Simulation summary

* CrGaS2Br2 (space group Pmm2, #25), atomically thin sheet, 1 monolayer: DFT-PBEsol magnetic moment 0.50 μB/atom
* WMoGeSi3 (space group P4mm), neutral Si-on-W antisite, 24-atom cell, from the pure elements: DFT (LDA) ΔE_f 4.59 eV
* ordered Si0.5Ge0.5 (space group R-3m, #166), (11-20) surface, slab thickness 6.0 Å, H-passivated: DFT (LDA) electron affinity (EA) 3.45 eV
* RuAs4 (space group P21/c, #14), (010) surface, thickness t = 10.2 Å: DFT-PBEsol electron affinity (EA) 4.76 eV